First-principles data

NiAl6 (R-3), neutral Vac_Al center, 63-atom cell; HSE06; density of states within about 0.4 eV of the Fermi level 0.316 states/eV per atom
HFeO2 (P1), neutral Vac_O center (site 3 of 4), 32-atom cell; rVV10; net spin moment of the cell 0.000 μB; largest spin moment on one atom 3.560 μB
NbPt6Sn (P4/mmm), neutral Pt_Nb center, 32-atom cell; r2SCAN; mean outward shift of the defect site's first shell of neighbours 0.051 Å; largest shift of a host atom 0.057 Å
HfZrMnFe (F-43m); PBEsol+DMFT; largest lasting moment of a d shell in the paramagnet 0.488 μB; largest instantaneous moment of a d shell 1.884 μB
SnSi3C2Ge2 (Fmm2), neutral Ge-on-Si antisite (site 2 of 2), 32-atom cell; GFN1-xTB (tight binding) (remark: doubtful: it relaxed to a cell whose proportions differ from the given one's by over 8%); density of states within about 0.4 eV of the Fermi level 0.161 states/eV per atom
UCdO4 (Cmmm), (010) surface, 14.1 Å film; SOGGA; ionization energy 6.63 eV
CsVP2S7 (C2), neutral Va_S center (site 4 of 4), 33-atom cell, from the pure elements; PBEsol; formation energy 1.22 eV
Nb10Mo (C2/m); PBEsol; density of states within about 0.4 eV of the Fermi level 1.265 states/eV per atom
Au9AgIn2 (P4/mmm), neutral Vac_Au center (site 4 of 4), 24-atom cell, from the pure elements; LDA (remark: doubtful: it includes the strain energy of another functional's geometry); formation energy 1.20 eV
Zr2MoSi2 (P4/mbm); PBEsol; density of states within about 0.4 eV of the Fermi level 0.408 states/eV per atom; shear modulus (Hill average) 114.9 GPa; Young's modulus (Hill average) 283.1 GPa; elastic constant C11 321.7 GPa; elastic constant C12 121.9 GPa; elastic constant C13 110.3 GPa
CoPtAl2 (P21); PBEsol+SOC (remark: doubtful: it includes the strain energy of another functional's geometry); energy of mixing from PtAl and CoAl in the P213 structure 22.70 meV/atom
Sr3ZnNb2O9 (P-3m1); r2SCAN; formation energy -3.05 eV per atom